Calculations on Ta at the Σ7 (321)/[-111] symmetric tilt GB in bcc Mo (substituting on the most open Mo site, one solute atom per 0.93 nm²) with r²SCAN (remark: this method missed its lab check) yield a dopant or impurity segregation energy, bulk Mo substitutional site as zero (negative if trapped) of -0.16 eV.
With r²SCAN, we obtain for Cl at the Mo/TiN coincidence phase boundary, (110) plane of Mo against the N-terminated (111) plane of TiN (substituting on the most compressed Mo site, one solute atom per 0.98 nm², matched at 14:13 surface cells, rotated by 0.8°, TiN strained by 0.2% and -2.7%) (remark: not checked against measurements; an idealized interface, with no sites tried inside the TiN) a dopant or impurity segregation energy, bulk Mo substitutional site as zero (negative if trapped) of -0.92 eV.